First-principles data

Crystal & Space group & System & Theory & Remark & Result & experiment \\
\hline
orthorhombic Ca₂GeO₄ & Ama2 & - & HLE16 & - & me* 0.67 m₀ & - \\
monoclinic Zn₅SeTe₄ & Cm & - & PBEsol & - & atomic volume 26.8 Å3/atom & - \\
AlB2-type CrB₂ & - & - & LDA & doubtful; without LO-TO splitting & ω_max(Γ) 946 1/cm & - \\
Ag4CuAl5 & P4/mmm & - & PBEsol & - & density of states N(E) averaged over approximately EF ± 0.2 eV 0.371 states/eV per atom & - \\
monoclinic Ni₂CuAl₄ & C2/m & - & PBEsol+SOC & - & density of states N(E) averaged over approximately EF ± 0.2 eV 0.342 states/eV per atom & - \\
orthorhombic Ti₂I₅Br & Amm2 & +1% biaxial strain parallel to (001) & rMS-RPBEl & - & computed minimum direct energy gap 0.510 eV & - \\
tetragonal PbO₂ & I4₁/amd & +3% biaxial strain parallel to (100) & HSE06 & doubtful & computed band gap Eg 0.48 eV & unstrained PbO2 (β, P42/mnm): optical gap 1.7 eV \\
orthorhombic Ni₂Pd₂Cu & Cmcm & - & r2SCAN & - & a 3.699 Å; b lattice parameter 18.58 Å; unit-cell parameter c 3.673 Å; ρ 10.36 g/cm3; mean nearest-neighbour distance 2.587 Å & - \\
In2PAs & Pm & +1.5% biaxial strain in the (100) plane & GFN1-xTB (tight binding) & - & atomic volume 27.7 Å3/atom & - \\
trigonal YAlI & P-3m1 & - & HSE06+D3(BJ) & - & computed band gap Eg 0.00 eV & - \\
monoclinic Li₇Mg₅Ni₄Ag₂ & Cm & +0.5% biaxial strain parallel to (001) & PBEsol & - & computed band gap Eg 0.00 eV & - \\
tetragonal Zr₄Co₃As₆P₂ & P-4m2 & - & PBE & - & formation energy per atom -0.78 eV/atom & - \\
orthorhombic W₄Ir₂PtAg & Pmm2 & -1% biaxial strain parallel to (001) & PBEsol & - & density of states N(E) averaged over approximately EF ± 0.2 eV 0.527 states/eV per atom; E_strained − E_unstrained 6.448 meV atom⁻¹; avg. in-plane stress (+ = tension) -6.828 GPa & - \\
2H-CdI₂ & P-3m1 & - & LDA & - & lowest zone-center optical phonon frequency (negative if imaginary) 61.87 1/cm & - \\
C14H6Mn2O6 & P-1 & at 3 GPa & LDA+U & - & computed minimum direct energy gap 2.790 eV & - \\
Zr3SSe2Te3 & P3m1 & - & r²SCAN+rVV10 & - & formation energy per atom -1.36 eV/atom & - \\